DFT results

formula & space group & case & method & remark & result \\
\hline
the reaction WI3* → WI2* + I* on W(110) & - & - & optB88-vdW//rev-vdW-DF2 & this method puts whole depositions too far uphill; a bond is so stretched that an adsorbate may be little more than its pieces & reaction energy (each species adsorbed separately) -0.33 eV \\
CuBe2 & Fd-3m & r2SCAN-optimized geometry & PBEsol + Boltzmann transport with a constant mean free path & the same calculation in r2SCAN missed its lab check; the mean Hall coefficient's sign depends on the scattering that is assumed & ordinary weak-field Hall coefficient at 295 K (negative if electron-like) 0.449 ×10⁻¹⁰ m³/C \\